Computed values

Crystal	Symmetry	Method	Remark	E_form [eV/atom]
PdPtFe2	Pmmm	PBEsol	-	-0.12
ZrNiGe2	Pmn21	PBE	-	-0.46
AgCu3Br4	P-43m	PW91	doubtful: it includes the strain energy of another functional's geometry	-0.36
Tl4K3CsO4	P1	PBEsol	-	-0.97
Ag2Ni3Sn2	C2/m	MACE-MPA-0 (machine-learned potential)	-	0.04
Ag3Ca	Pm-3m	PBE	-	-0.15
LuScGe2O7	C2	PBE	-	-2.60
MoTiN2	P-3m1	AM05	doubtful: it includes the strain energy of another functional's geometry	-1.10
CoIr5Mg2B2	P4/mbm	PBEsol	-	-0.35
W2Si3Ge	Amm2	PET-MAD-S 1.6 (machine-learned potential)	-	-0.18
Ag2In3MgSr2	I4mm	PBEsol	-	-0.23
GaAl3P2As2	Pm	LAK	doubtful: it includes the strain energy of another functional's geometry	-0.62